DFT results

Within PBEsol on HSE06 geometries, scandium on the silicon site neighboring arsenic on the silicon site in 4H-SiC [P63mc, hexagonal] (4H polytype, charge +1, spin 1/2, on the hexagonal site of Si and the quasi-cubic site of Si, about Cs symmetry, nucleus: Si with 4 C at 1.86 to 1.88 Å, 1.86 Å from the atom with the most spin, mean of 2 alike) (remark: the isotropic part lacks core polarization) is found to have an isotropic ²⁹Si hyperfine coupling a of 15.0 MHz and an axial ²⁹Si hyperfine coupling b (A∥ = a + 2b) of 0.54 MHz.